DFT results

optB88-vdW//r2SCAN+rVV10 run on amorphous HfO₂ with 6.7×10¹⁴ OH/cm², reaction C2F3O2* + H* → CF3COOH at a full inhibitor layer of CF3COOH (bound by CF3COOH + OH* → C2O2F3* + H2O; 4.2 per nm²), supercell area of 1.19 nm² (remark: r2SCAN+rVV10 missed its lab check on layers' densities and losses; one patch of a glass that a learned potential made) finished: Ea = 1.49 eV, energy of reaction to the separated products = 1.63 eV
r2SCAN run on amorphous InGaO_x (In/Ga = 1/5), O atom (bonded to 3 In and 1 Ga; to 2 In and 1 Ga without the defect; 2.48 Å from the defect) at interstitial H (charge -1; as H on metal; nearest metals Ga at 1.6 Å, In at 2.5 Å, Ga at 3.0 Å, Ga at 3.2 Å and Ga at 3.5 Å) (remark: not checked against measurements; a learned potential made the glass; usually not the lowest form at this charge; without the cell's charged background, about 0.2 eV higher per unit of positive charge; with the core hole its sign may differ) finished: initial-state oxygen 1s core-electron binding energy minus its mean value in the film without defects = -0.59 eV, initial-state ΔBE(O 1s) vs. the same atom without the defect = -0.53 eV
r2SCAN with HSE06 band edges run on zinc-blende GeSi (space group F-43m), Hf on Si's site (remark: spin-orbit coupling matters here, and is left out; less sure for a partly filled d or f shell; a charge may not be stable) finished: (+1/0) charge transition level above the VBM = 0.08 eV, (+1/0) charge transition level below the CBM = 1.01 eV
r2SCAN + a Boltzmann size-effect model run on YIr2Si2 (space group I4/mmm), averaged over orientations, single crystal with fully diffuse surfaces (remark: not checked against measurements; its bulk resistivity comes from a calculation that missed its lab check) finished: resistivity at 295 K for a film thickness of 5 nm = 39.2 uOhm cm, resistivity at 295 K for a film thickness of 10 nm = 30.1 uOhm cm, resistivity at 295 K for a film thickness of 20 nm = 25.0 uOhm cm, resistivity at 295 K for a film thickness of 50 nm = 22.0 uOhm cm
ωB97M-V//ωB97X-D3(BJ) run on Ti⁺ + OH dissociation channel of gaseous Ti(OH)⁺ (remark: not checked against measurements; unsure, as CCSD(T) disagrees) finished: ΔE of dissociation at 0 K = 4.62 eV
r2SCAN+rVV10 run on RbTaO₃ with the perovskite structure, stress-free, space group Amm2, pseudocubic axes a ≤ b ≤ c (remark: not checked against measurements; functionals disagree on whether it's polar; one mode may be slightly unstable) finished: mean polar displacement Δ_Ta along a = 0.000 Å, mean Ta polar displacement ⟨ub⟩ = 0.061 Å, avg. Ta polar shift ∥ c = 0.072 Å
r2SCAN run on zincblende GaAs (space group F4̄3m, #216), Hᵢ, energetically preferred configuration in each charge state finished: (+1/-1) charge transition level above the VBM = 0.70 eV, pressure derivative of the (+1/-1) level position above the valence-band maximum = -31 meV/GPa, pressure derivative of the (+1/-1) level depth below the conduction-band minimum = 142 meV/GPa
RPBE//rev-vdW-DF2 run on reaction Rh(EtCp)(chd)* → Rh(cyclo[C(CHCH3)CHCHCHCH])(chd)* + H* on Rh(211), chd: 1,3-cyclohexadiene finished: reaction barrier measured from the adsorbed reactant = 0.87 eV, transition-state energy referenced to the vapour-phase reactant = 0.43 eV
HSE06+D3(BJ)//r2SCAN+rVV10 run on individual indium atom on a bare (0001)-oriented alpha-Al₂O₃ substrate, without surface reaction (remark: the same calculation in r2SCAN+rVV10 missed its lab check) finished: single-atom adsorption strength relative to the gas-phase atom (higher = more strongly bound) = 1.74 eV
r2SCAN run on glassy InGaZnO₄, O atom (bonded to 2 In and 1 Zn; 3.31 Å from the defect) at an O vacancy (charge 0; the missing O was bonded to 2 Ga and 2 Zn; nearest metals Ga at 1.4 Å, Zn at 1.6 Å, Zn at 2.3 Å, Ga at 2.4 Å and Zn at 3.5 Å) (remark: not checked against measurements; a learned potential made the glass; with the core hole its sign may differ) finished: initial-state oxygen 1s core-electron binding energy minus its mean value in the film without defects = -0.55 eV, initial-state ΔBE(O 1s) vs. the same atom without the defect = 0.23 eV
r2SCAN-D4//ωB97X-D3(BJ) run on gas-phase reaction e + Ta(O)H₂ → Ta(O)H + H⁺ + 2e (remark: not checked against measurements; a ground state's spin is unsure) finished: thermochemical threshold Eth(0 K) = 16.83 eV
HSE06 ΔSCF on r2SCAN+rVV10 geometries run on a-SiO₂ with OH coverage of 4.1 nm⁻², N atom (bonded to 2 C and Al; accepting an H bond from O) of intact adsorbed Al(NMe2)3, coverage 0.69 × 10¹⁴ cm⁻² (remark: not checked against measurements; one small patch, and a learned potential made the glass; the surface is metastable, as it has a lower form; at best metastable, as a reacted form is lower) finished: ΔEB(N 1s) relative to N bonded to 2 C and Al in Al(NMe2)3(g) = 0.59 eV
HSE06 run on A-type La₂O₃, V_La-N_O pair, charge +1, spin 1/2, on the O site with 4 La at a mean 2.39 Å, about C1 symmetry, nucleus: La with 7 O at 2.30 to 2.78 Å, 3.73 Å from the atom with the most spin (remark: the isotropic part lacks core polarization) finished: isotropic hyperfine constant a_iso of ¹³⁹La = 19.0 MHz, lanthanum-139 axial hyperfine parameter b (with A∥ = a + 2b) = 2.44 MHz
r2SCAN run on polar orthorhombic ZrO₂ (space group 29) with cation-site Mg at 9.38% and compensating O vacancies on 4.69% of the O sublattice, σ = 0, Zr₂₉Mg₃O₆₁ SQS (one configuration), homogeneous P reversal through P4_2/nmc (remark: not checked against measurements; a more distorted form of the stress-free polar phase is lower) finished: energy offset of the reversed-polarization state from the starting state, without dopant migration = 13.4 meV per formula unit, Psp (half the switching charge along c) = 39.2 μC/cm2
r2SCAN run on intermetallic Al₃V (space group I4/mmm, #139), vanadium antisite on the Al site, Al 4d site, D0_22 structure (remark: it's magnetic in only some functionals) finished: relaxation volume in a 256-site supercell = 1.5 Å^3, d_min(defect–Al) = 2.65 Å, local magnetic moment of the V defect atom, positive when parallel to the cell's total moment = 1.46 Bohr magnetons
LAK with a full core hole on r2SCAN geometries run on amorphous indium gallium zinc oxide with an atomic ratio of In:Ga:Zn = 1:1:4, O atom (neighbours Zn at 1.92 Å (which has 4 O), Zn at 1.97 Å (4 O), Zn at 1.98 Å (4 O), Zn at 1.99 Å (4 O)), quenched structure 2, no defects, broadening of 1 eV, energy axis shifted so the ZnO peak matches experiment (remark: such values missed their lab check; a learned potential made the glass) finished: E_onset (O K-edge, σ = 0.25 Mb) = 532.31 eV, E_centroid (O K-edge XAS, 528–548 eV) = 538.64 eV, position of the 1st of 3 absorption peaks at the O K edge = 535.4 eV, O K-edge photoabsorption peak location (no. 2 of 3) = 538.9 eV, O K-edge absorption peak energy (3rd of 3 peaks) = 542.7 eV
PBEsol run on Sb solute atom in the Σ9 (221)/[11̄0] symmetric tilt GB of face-centred cubic Cu, areal solute density 1/0.77 nm⁻² (remark: only its sign in r2SCAN was checked against measurements) finished: Rice-Wang ΔW_sep per solute, no solute migration to a better surface site after cleavage (< 0 embrittling) = -1.21 eV
r2SCAN+rVV10 run on hexagonal wurtzite Al₀.₇₅Sc₀.₂₅N with a cation-site Mg fraction of 2.08% and an anion-site O fraction of 2.08%, relaxed lattice parameters and positions (zero stress), one Al₃₅Sc₁₂MgN₄₇O SQS, no configurational averaging finished: volume per cation = 22.50 Å^3, c/a = 1.554, mean u parameter = 0.3908
ωB97M-V/C-PCM//B3LYP-D4 run on the aqueous oxidation of the Si-Si bond of Si(SiH3)2(OH)-SiH3 (a cluster model of silicon) by H2O2, 1 further explicit water, etchant at 1 mol/L, multistep oxidation (remark: this method missed its lab check; the change with temperature is unreliable) finished: decadic logarithm of the Eyring–Polanyi rate per bond in s⁻¹ at 80 °C with etchant at 1 mol dm⁻³ = -7.4
binary-encounter-Bethe (BEB) theory on Hartree-Fock orbitals with an ωB97M-V threshold run on gaseous GaOF, name: fluorooxogallium (remark: not checked against measurements) finished: total ionisation cross section σ_ion for 100 eV electrons = 5.48 Å², total ionisation cross section σ_ion for 200 eV electrons = 4.89 Å², total ionisation cross section σ_ion for 500 eV electrons = 3.27 Å², total ionisation cross section σ_ion for 1000 eV electrons = 2.12 Å²
RPBE//rev-vdW-DF2 run on atomic Si adsorbed on Ni/Si-terminated NiSi(111) (remark: the same calculation in rev-vdW-DF2 missed its lab check) finished: reaction energy of formation from gaseous SiH₄ and gaseous H₂ = -0.48 eV
transition-state theory on r2SCAN+rVV10 run on Ge(001)-(2×1):Cl surface, apart from the reacting sites, reaction AsH3(g) → AsH2* + H* (dissociative adsorption) at the two atoms of one dimer (bare Ge and bare Ge), surface supercell of 2.56 nm² (remark: this method missed its lab check on barriers) finished: base-10 logarithm of the rate constant (s⁻¹) at 300 °C, with the adsorbed state as the initial state = 6.0, base-10 logarithm of the rate constant (s⁻¹) at 400 °C, with the adsorbed state as the initial state = 7.0, base-10 logarithm of the rate constant (s⁻¹) at 500 °C, with the adsorbed state as the initial state = 7.7
ωB97M-V//ωB97X-D3(BJ) run on Cl⁻ formation from gas-phase SiCl(NH₂)⁻ by neutral loss of Si(NH₂) (remark: not checked against measurements) finished: ΔE of dissociation at 0 K = 1.09 eV
r2SCAN-D4//PBE0-D3(BJ) run on gas-phase reaction W(NtBu)2Cl2 → W(NtBu)2Cl + Cl finished: BDE at 298 K = 449.5 kJ mol⁻¹
HSE06 run on Hf₀.₅Zr₀.₅O₂:Ge,Ti (6.25 and 6.25 cat%, respectively) in the monoclinic P21/c phase, relaxed lattice parameters and positions (zero stress), one Hf₁₄Zr₁₄Ge₂Ti₂O₆₄ SQS, no configurational averaging (remark: not checked against measurements) finished: calculated band gap (counting any defect levels) = 4.7 eV
B2GP-PLYP-D3(BJ)//ωB97X-D3(BJ) run on gas-phase dissociative electron attachment e⁻ + BEtCl → BCl⁻ + C2H5 (remark: not checked against measurements) finished: thermochemical threshold Eth(0 K) = 2.75 eV
HSE06 on r2SCAN geometries run on amorphous InGaO_x (In/Ga = 1/2), Ga atom (bonded to 5 O; 3.75 Å from the defect) at interstitial H (charge -1; as H on metal; nearest metals In at 1.9 Å, In at 1.9 Å, Ga at 2.7 Å, Ga at 2.8 Å and Ga at 3.3 Å) (remark: such values missed their lab check; a learned potential made the glass; usually not the lowest form at this charge) finished: ⁷¹Ga quadrupolar coupling constant C_Q = 23.9 MHz
CCSD(T)//PBE0-D3(BJ) run on gas-phase reaction AlMe(OH)2 → Al(OH)2 + Me (remark: not checked against measurements) finished: BDE at 298 K = 350.9 kJ mol⁻¹
RPBE//rev-vdW-DF2 run on reaction TiCl4(g) + 7/3 Al(CH3)3(g) + 7/2 H2(g) → TiAl(s) + 4/3 AlCl3(g) + 7 CH4(g) (remark: this method missed its lab check, putting depositions too far uphill) finished: reaction energy without zero-point or thermal corrections = -4.90 eV, Gibbs free energy of reaction at 200 °C and 1 bar partial pressure of each gas = -4.57 eV, Gibbs free energy of reaction at 300 °C and 1 bar partial pressure of each gas = -4.62 eV, Gibbs free energy of reaction at 400 °C and 1 bar partial pressure of each gas = -4.64 eV
RPBE run on C at the Cu(111)/β-Si₃N₄(0001) coincidence interface, 0.50 nm² of interface per solute atom, surface cell ratio 9:1, relative rotation 0°, residual Si₃N₄ strain -0.3% / -0.3% (remark: the same calculation in r2SCAN missed its lab check; an idealized interface, with no sites tried inside the Si3N4; the conductor would break within itself first; the fracture surfaces are metastable) finished: effect of solute on work of separation, per solute atom, Rice-Wang (positive = cohesion-enhancing, negative = embrittling), Cu-side fracture surface carrying the solute = 0.59 eV
HSE06-D3(BJ)//r2SCAN+rVV10 run on otherwise Cl-covered Si(001)-2×1, reaction SiH3CH3(g) → SiH3* + CH3* (dissociative adsorption) at the two atoms of one dimer (bare Si and bare Si), 2.36 nm² cell (remark: its k-points omit Γ, so the gap may be too wide) finished: calculated band gap of the thin slab before the reaction step (surface states included) = 1.56 eV, slab HOMO energy vs. vacuum before reaction = -6.31 eV, vacuum-referenced LUMO level of the slab prior to the reaction = -4.75 eV, calculated energy gap of the thin slab including surface states at the reaction's saddle point = 1.73 eV, calculated band gap Eg of the thin slab with its surface states in the product-adsorbed configuration = 2.29 eV
r2SCAN+rVV10 run on Cu2O(100) with 5.6 bridging OH per nm² (a model of copper's native oxide), reaction O-H* + MoOF4 → O-MoF4(OH)*, 1.43 nm² cell (remark: this method missed its lab check on barriers) finished: ETS relative to the separated reactants = -0.63 eV